Simulation summary

β-Si₃N₄(101̄0) (4.5 NH₂ nm⁻², 4.5 NH nm⁻²) covered with 6.0 nm⁻² of adsorbed HF, 1.32 nm² slab cell
functional: r2SCAN+rVV10
average Bader charge, before surface modification, on surface Si atoms that receive 1 added F: 3.21 e
q_Si from Bader analysis, averaged over surface Si with 1 bonded added F, after modification: 3.26 e
average initial length of the Si–N back bonds left unbroken by the modification, for surface Si atoms that bond to 1 added F: 1.733 Å
post-modification average Si–N back-bond distance (unbroken bonds) at surface Si sites with 1 added F: 1.713 Å

I/Rh(100) with 10.5 I atoms nm⁻² adsorbed on the originally clean surface, 1.15 nm² slab cell
functional: r2SCAN+rVV10
remark: a rebuilt layer, which a real surface needn't reach; its electronic state is in doubt; r2SCAN+rVV10's magnetism here may be an artefact
Bader charge before modification (mean), lifted surface Rh bonded to 5 added I: -0.04 e
average Bader charge after modification on lifted surface Rh bonded to 5 added I: 0.25 e